DFT results

formula, space group, case, functional, remark, γ_surf [J/m²]
Ti2Mo3N6 (10-12), P63/mcm, -, r2SCAN, -, 1.66
Li2LuYTe4 (101), P2/m, -, r2SCAN+rVV10, may be polar, 0.57
KY2CuS4 (130), Cmcm, -, r2SCAN, -, 0.50
TiTaN2 (10-11), P63/mmc, -, r2SCAN, -, 2.19
cubic Laves phase YCo2, Fd-3m, (111) surface, r2SCAN, -, 1.37
AlS (0001), R3m, -, r2SCAN+rVV10, -, 0.12
Zr9Ta7N24, R-3, (0001) surface, r2SCAN, -, 1.36
CsTlTi2O5 (001), Cm, -, r2SCAN, -, 0.20